{"formula": "Mo(N(CH3)2)4 adsorbed on Mo/Si-terminated tetragonal MoSi2(110)", "xc": "detailed balance with unit sticking on optB88-vdW//rev-vdW-DF2", "remark": "the same calculation in rev-vdW-DF2 missed its lab check on binding energies", "log10 of the desorption rate constant in s⁻¹ at 200 °C": -18.9, "log10 of the desorption rate constant in s⁻¹ at 300 °C": -11.4, "log10 of the desorption rate constant in s⁻¹ at 400 °C": -6.2}
{"formula": "cyclo[C(CH2CH3)CH2CH2CH2CH2CH] adsorbed on Mo(110)", "xc": "detailed balance with unit sticking on rev-vdW-DF2", "remark": "this method missed its lab check on binding energies", "log10 of the desorption rate constant in s⁻¹ at 200 °C": 0.8, "log10 of the desorption rate constant in s⁻¹ at 300 °C": 3.9, "log10 of the desorption rate constant in s⁻¹ at 400 °C": 6.0}
{"formula": "atomic F adsorbed on Si/Ti-terminated C54-TiSi2(131) (axes a < b < c)", "xc": "detailed balance with unit sticking on RPBE//rev-vdW-DF2", "remark": "the same calculation in rev-vdW-DF2 missed its lab check on binding energies", "log10 of the desorption rate constant in s⁻¹ at 200 °C": -43.2, "log10 of the desorption rate constant in s⁻¹ at 300 °C": -33.2, "log10 of the desorption rate constant in s⁻¹ at 400 °C": -26.1}
{"formula": "PH3 adsorbed on Rh(211)", "xc": "detailed balance with unit sticking on optB88-vdW//rev-vdW-DF2", "remark": "the same calculation in rev-vdW-DF2 missed its lab check on binding energies", "log10 of the desorption rate constant in s⁻¹ at 200 °C": -1.9, "log10 of the desorption rate constant in s⁻¹ at 300 °C": 1.1, "log10 of the desorption rate constant in s⁻¹ at 400 °C": 3.1}
{"formula": "Mo(N(CH₃)₂)4 adsorbed on Mo₃Si(110) terminated by a plane of Si atoms", "xc": "detailed balance with unit sticking on rev-vdW-DF2", "remark": "this method missed its lab check on binding energies; an adsorbed state has a lower form, perhaps behind a barrier", "log10 of the desorption rate constant in s⁻¹ at 200 °C": 5.4, "log10 of the desorption rate constant in s⁻¹ at 300 °C": 7.5, "log10 of the desorption rate constant in s⁻¹ at 400 °C": 8.9}
{"formula": "cod adsorbed on Ir(211)", "case": "cod: 1,5-cyclooctadiene", "xc": "detailed balance with unit sticking on optB88-vdW//rev-vdW-DF2", "remark": "the same calculation in rev-vdW-DF2 missed its lab check on binding energies", "log10 of the desorption rate constant in s⁻¹ at 200 °C": -14.5, "log10 of the desorption rate constant in s⁻¹ at 300 °C": -8.7, "log10 of the desorption rate constant in s⁻¹ at 400 °C": -4.7}
{"formula": "SiH₃N(C(CH₃)(NCH₃))(CH₃)(ad) on the ruthenium (101̄5) crystal face", "xc": "detailed balance with unit sticking on RPBE//rev-vdW-DF2", "remark": "the same calculation in rev-vdW-DF2 missed its lab check on binding energies", "log10 of the desorption rate constant in s⁻¹ at 200 °C": -5.8, "log10 of the desorption rate constant in s⁻¹ at 300 °C": -1.1, "log10 of the desorption rate constant in s⁻¹ at 400 °C": 2.2}
{"formula": "Al(CH₃)₂Cl adsorbed on the Al/Ni termination of NiAl(110)", "xc": "detailed balance with unit sticking on optB88-vdW//rev-vdW-DF2", "remark": "the same calculation in rev-vdW-DF2 missed its lab check on binding energies", "log10 of the desorption rate constant in s⁻¹ at 200 °C": 5.1, "log10 of the desorption rate constant in s⁻¹ at 300 °C": 7.2, "log10 of the desorption rate constant in s⁻¹ at 400 °C": 8.6}
{"formula": "SiF₄ adsorbed on the Ni/Si termination of NiSi(111)", "xc": "detailed balance with unit sticking on optB88-vdW//rev-vdW-DF2", "remark": "the same calculation in rev-vdW-DF2 missed its lab check on binding energies", "log10 of the desorption rate constant in s⁻¹ at 200 °C": 12.1, "log10 of the desorption rate constant in s⁻¹ at 300 °C": 12.5, "log10 of the desorption rate constant in s⁻¹ at 400 °C": 12.7}
{"formula": "HCl adspecies on the Si-terminated (011) surface of PtSi (cell axes b < a < c)", "xc": "detailed balance with unit sticking on optB88-vdW//rev-vdW-DF2", "remark": "the same calculation in rev-vdW-DF2 missed its lab check on binding energies", "log10 of the desorption rate constant in s⁻¹ at 200 °C": 11.3, "log10 of the desorption rate constant in s⁻¹ at 300 °C": 11.7, "log10 of the desorption rate constant in s⁻¹ at 400 °C": 12.0}
{"formula": "AlCpI2 adsorbed on Al/Co-terminated CoAl(110)", "xc": "detailed balance with unit sticking on r²SCAN+rVV10//rev-vdW-DF2", "remark": "the same calculation in rev-vdW-DF2 missed its lab check on binding energies; a bond is so stretched that an adsorbate may be little more than its pieces; close to its periodic image, so may depend on the cell's size; the slab's lower magnetic state isn't used", "log10 of the desorption rate constant in s⁻¹ at 200 °C": -30.5, "log10 of the desorption rate constant in s⁻¹ at 300 °C": -21.8, "log10 of the desorption rate constant in s⁻¹ at 400 °C": -15.7}